{"formula": "non-crystalline SiO₂ bearing 4.1 fluorine atoms per nm²", "case": "etch step (*O)SiF3 + ClF3(g) → *OClF2 + SiF4(g) (ClF3 breaking the last Si-O back bond; once the site has reacted with 1 HF), at the Si that starts bonded to F at 1.56, F at 1.57, F at 1.57 and O at 1.61 Å, whose 1.61 Å bond breaks, 1.45 nm² cell", "xc": "rev-vdW-DF2//r²SCAN+rVV10", "remark": "not checked against measurements; one patch of a glass that a learned potential made; one site of one small amorphous model; the surface is metastable, as it has a lower form", "E_ads of the reactant (negative if bound) [eV]": -0.18, "net energy change from separated reactants to separated products at the best site located [eV]": -0.65}
{"formula": "Si(111), with one F on each top Si atom", "case": "etch step (*Si)3Si• + C2F6(g) → (*Si)3SiF + CF3(CF2)(g) (the dangling bond taking F from C2F6), 1.15 nm² cell", "xc": "HSE06-D3(BJ)//r²SCAN+rVV10", "remark": "not checked against measurements", "reactant adsorption energy before reaction (negative means binding) [eV]": -0.20, "reaction energy at infinite separation of both reactants and products [eV]": -0.26, "reaction energy from the separated reactants to the adsorbed products, before desorption [eV]": -0.39, "product desorption energy [eV]": 0.13}
{"formula": "H-covered Ge(110)", "case": "reaction SiHCl3(g) + H* → SiHCl2* + HCl(g) (exchange with a surface group; the two bonds swap partners) at a surface Ge atom, 1.36 nm² cell", "xc": "r²SCAN+rVV10", "remark": "not checked against measurements", "reactant adsorption energy (negative if bound) [eV]": -0.27, "E_rxn (separated products vs. separated reactants) [eV]": 0.64, "reaction energy from separated reactants to adsorbed products, before desorption [eV]": 0.42, "desorption energy of the gaseous product [eV]": 0.22}
{"formula": "OH-covered a-Ta₂O₅ with 4.7 OH nm⁻²", "case": "reaction O-H* + Ti(NMe2)4 → O-Ti(NMe2)3* + HNMe2 (first ligand exchange), 1.27 nm² cell", "xc": "r²SCAN+rVV10", "remark": "not checked against measurements; one patch of a glass that a learned potential made", "reactant adsorption energy (negative if bound) [eV]": -1.40, "E_rxn (separated products vs. separated reactants) [eV]": -1.77, "reaction energy for the lowest-energy site found, between separated reactants and separated products [eV]": -1.94, "reaction energy from separated reactants to adsorbed products, before desorption [eV]": -2.23, "desorption energy of the gaseous product [eV]": 0.46}